Calculations on the band of the antisymmetric Si-C stretch of CH3 bonded to Si (mixed with the motion of the slab's own bonds; rock of CH3 bonded to Si; 2 modes per cell) at the reacting site before the step O-SiMe3* + SiCl4 → O-SiCl3* + SiMe3Cl (earlier: SiMe3(NMe2) binds at O-H and loses NMe2 as HNMe2) on α-cristobalite SiO2(101) with 4.9 single silanols per nm² (1.6 nm² cell) with HSE06-D3(BJ) (remark: such values missed their lab check in r2SCAN+rVV10; less sure, as it couples to atoms that were held) yield a mean harmonic wavenumber weighted by IR intensity of 696 1/cm. With rev-vdW-DF2, we obtain for the band of the rock of CH3 bonded to C (mixed with the C-C stretch of CH3 bonded to C; the 3rd highest in wavenumber of 4 such; 2 modes per cell) at the reacting site before the step O-AlMe(OiPr)* + H2O → O-Al(OH)(OiPr)* + CH4 (earlier: AlMe2(OiPr) monomer binds at O-H and loses Me as CH4) on amorphous InGaZnO4 with 6.9 OH/nm² (supercell cross-section 1.2 nm²) (remark: such values missed their lab check in r2SCAN+rVV10; one small patch, and a learned potential made the glass) a mean harmonic wavenumber weighted by IR intensity of 911 1/cm. With r2SCAN+rVV10, we obtain for a gain peak (mostly the Si-H stretch of SiH bonded to three Si) in the infrared difference spectrum (after less before, reacting groups only, field normal to the surface, 20 cm-1 line width) of the step SnCl4(g) → SnCl3* + Cl* (at two bonded surface atoms (bare Si and bare Si)) on otherwise H-terminated Si(110) (supercell cross-section 1.3 nm²) (remark: the product may have lower forms) a harmonic frequency of 2186 1/cm. Calculations on the band of the symmetric N-H stretch of hydrogen-bonded NH2 bonded to Si (one mode per cell) at the reacting site after the step N-H* + RuCp2 → N-Ru(C5H5)* + CpH on β-Si3N4(0001) with 6.0 NH2 and 6.0 NH per nm² (1.5 nm² cell) with PBEsol (remark: such values missed their lab check in r2SCAN+rVV10; the product may have lower forms) yield a harmonic frequency of 3318 1/cm. With r2SCAN+rVV10, we obtain for the band of the Zr-O stretch of OH bonded to Zr (one mode per cell) at the reacting site after the step O-HfCl3* + H2O → O-HfCl2(OH)* + HCl (earlier: HfCl4 binds at O-H and loses Cl as HCl) on hydroxylated m-ZrO2(-111) (4.5 μ-OH per nm²) (supercell cross-section 1.3 nm²) (remark: such values missed their lab check in r2SCAN+rVV10; the product may have lower forms; less sure, as it couples to atoms that were held) a harmonic frequency of 522 1/cm and a harmonic frequency of the deuterated isotopologue (D replacing H) of 511 1/cm. With r²SCAN, we obtain for an yttrium-for-hafnium substitution adjacent to a silicon-for-hafnium substitution in ferroelectric orthorhombic HfO2 (charge -1, C1 symmetry, local vibrational mode: the 2nd highest of 3) (remark: its lab check passed, but had no case like this; may lie within the host's longitudinal optical band) a harmonic vibrational frequency of 819 1/cm and an ω_harm (defect ²⁸Si → ³⁰Si) of 814 1/cm. With r2SCAN+rVV10, we obtain for the band of the symmetric Mo-C stretch of C bonded to two C and two Mo (mixed with the symmetric Mo-C stretch of CH bonded to two C and two Mo; skeletal bend at CH bonded to two C and two Mo; one mode per cell) at the reacting site after the step C5H5* → C5H4* + H* (earlier: Cp is adsorbed alone) on bare Mo(110) (1.1 nm² cell) (remark: such values missed their lab check in r2SCAN+rVV10; the product may have lower forms) a harmonic frequency of 402 1/cm and a harmonic frequency of the deuterated isotopologue (D replacing H) of 394 1/cm. With r2SCAN+rVV10, we obtain for the band of the symmetric C-H stretch of CH3 bonded to Ir (one mode per cell) at the reacting site after the step Pt(MeCp)Me3 → Pt(MeCp)Me2* + Me* on Ir(111) (clean) (supercell cross-section 1.0 nm²) (remark: such values missed their lab check in r2SCAN+rVV10; other bonds also changed, which the equation doesn't show; the product may have lower forms) a harmonic frequency of 2985 1/cm, an anharmonic wavenumber estimated from a Morse potential of 2851 1/cm and a harmonic frequency of the deuterated isotopologue (D replacing H) of 2134 1/cm. Calculations on a carbon-for-lanthanum substitution in hexagonal La2O3 (charge +1, at a 4-fold site of O, 4-fold site of O and a 4-fold site of O, C1 symmetry, local vibrational mode: the 3rd highest of 6, mostly of atoms other than the defect's C) with RPBE at r2SCAN's lattice (remark: its lab check passed, but had no case like this; the structure may be metastable in r2SCAN) yield a harmonic vibrational frequency of 1004 1/cm. Calculations on the band of the antisymmetric C-H stretch of CH3 bonded to Si (6 modes per cell) at the reacting site before the step SiMe3* → SiMe2* + Me* (earlier: SiMe3(NMe2) dissociates at its bond to NMe2) on bare Al(111) (1.1 nm² cell) with r2SCAN+rVV10 (remark: such values missed their lab check in r2SCAN+rVV10) yield a mean harmonic wavenumber weighted by IR intensity of 3067 1/cm, an anharmonic wavenumber estimated from a Morse potential of 2936 1/cm and a harmonic frequency of the deuterated isotopologue (D replacing H) of 2268 1/cm. With r2SCAN+rVV10, we obtain for the band of the up-and-down vibration of H bonded to three Ru (mixed with the in-plane vibration of H bonded to three Ru; one mode per cell) at the reacting site after the step C5H5* → C5H4* + H* (earlier: Cp is adsorbed alone) on Ru(0001) (clean) (supercell cross-section 1.0 nm²) (remark: such values missed their lab check in r2SCAN+rVV10; the product may have lower forms) a harmonic frequency of 1204 1/cm and a harmonic frequency of the deuterated isotopologue (D replacing H) of 855 1/cm. Calculations on the band of the antisymmetric Si-O stretch of O bonded to two Si (one mode per cell) at the reacting site after the step O-H* + SiMe3(NMe2) → O-SiMe3* + HNMe2 on Si0.5Ge0.5(100), with OH on each dimer's Si and H on its Ge, on alternate sides of the row (supercell cross-section 1.2 nm²) with PBEsol (remark: one random arrangement of the alloy; the product may have lower forms) yield a harmonic frequency of 1017 1/cm.